Simulation summary

Formula & Space group & Case & Functional & Remark & Result \\
\hline
iPrOH adsorbed on W(110), with half a layer of O in threefold hollows (2×1) & - & adsorbed without dissociation, 0.88/nm² & vdW-DF2 & - & shortest interfacial O-W bond, adsorbate O to substrate W 2.32 angstrom \\
loss of Cl⁻ from WOCl$_4$(AsH$_3$) on gas-phase electron attachment to leave neutral WOCl$_3$(AsH$_3$) & - & - & PBE0-D3(BJ)//ωB97X-D3(BJ) & not checked against measurements & reaction threshold energy from thermochemistry at 0 K -0.95 eV \\
amorphous 2:1:3 indium-gallium-zinc oxide & - & hydroxyl's O at interstitial H (charge -1; with two electrons trapped on metals) & DFT-r2SCAN & such values missed their lab check; a learned potential made the glass; most sites may ionize in a larger cell; most sites include a lasting rearrangement of the glass; most sites are probably less stable than at charge +1 & unsigned ¹⁷O QCC (C_Q), avg. of 8 sites 4.30 MHz; ¹⁷O C_Q magnitude (min of 8 sites) 1.35 MHz; ¹⁷O NMR quadrupolar coupling magnitude abs(C_Q), highest of 8 sites 6.73 MHz; 1σ width of the distribution of oxygen-17 quadrupolar coupling (C_Q) magnitudes over 8 sites 1.95 MHz \\
Si & Fd-3m & γ-line for a rigid shift of 1/6[11-2] on the (111) plane, glide set, 3% compressive strain normal to the slip plane, including the work done against the constant normal stress & PBEsol on r²SCAN geometries & not checked against measurements & unstable stacking energy, atoms relaxed only perpendicular to the fault plane 1904 mJ/m²; γ-surface energy at the full slip vector, atoms relaxed only perpendicular to the slip plane 62.4 mJ/m² \\
bare C54-TiSi$_2$(001) slab & - & reaction SiMe2(NMe2)2 → C6H17N2Si* + H* (by C-H scission; SiMe2(NMe2)2 = bis(dimethylamino)dimethylsilane), 1.57 nm² supercell, gas pressure 10 Pa & transition-state theory on r²SCAN+rVV10 & this method missed its lab check on sticking probabilities; other bonds change too; the slab has a lower form & log10 of the rate constant of the reverse reaction in s⁻¹ at 250 °C 9.5 \\
a 2-atom Sb cluster on α-cristobalite SiO2(101) with 4.9 single silanols per nm² & - & lowest heaped or upright form & r²SCAN+rVV10 & - & smallest Sb-Sb separation within the cluster 2.48 angstrom; shortest distance to a surface H atom 3.00 angstrom; cluster net charge from Bader analysis 0.08 e; sum of the Hirshfeld spin moments of the cluster atoms 0.0 Bohr magnetons; cluster–substrate binding energy excluding the relaxation of the detached cluster (positive = bound) 0.31 eV \\
wurtzite GaN & P6$_3$mc & V$_\text{Ga}$, charge 0, spin 3/2, about C3v symmetry, nucleus: Ga with 4 N at 1.94 to 1.95 Å, 4.41 Å from the atom with the most spin, mean of 6 alike & r²SCAN on HSE06 geometries & - & C$_Q$(⁶⁹Ga) 2.29 MHz; ∫(ρ↑ − ρ↓) dV over the atom's Voronoi cell 0.001 electrons \\
isolated neutral S–Mo atom pair & - & pair energy minus the sum of the isolated-atom energies, lowest state found & scalar-relativistic CCSD(T) & not checked against measurements & interaction energy at a separation of 0.6 Å 718.4 eV; interaction energy at a separation of 0.7 Å 443.0 eV; interaction energy at a separation of 0.8 Å 280.9 eV; interaction energy at a separation of 0.9 Å 177.6 eV; interaction energy at a separation of 1 Å 110.7 eV; interaction energy at a separation of 1.1 Å 69.46 eV \\